Simulation summary

Crystal	Symmetry	Functional	Mass per unit volume [g/cm³]	Mean nearest-neighbour distance [Å]	a [Å]	Lattice constant c [Å]	In-site bond length averaged over the 9 nearest neighbours [Å]
InC$_3$O$_6$H$_3$	R3m, No. 160	r2SCAN	3.585	1.257	10.04	3.973	2.398